* triclinic Sr-Pd-Sn compound Sr3Pd4Sn7 (No. 2), point defect Ag_Pd (5-fold site), substitution level 1/8: DFT (PBEsol) energy of substitution 1.00 eV
* D03 GaFe3, point defect Ru_Fe (next to 8 Fe), substitution level 1/24: DFT (PBEsol) energy of substitution 0.87 eV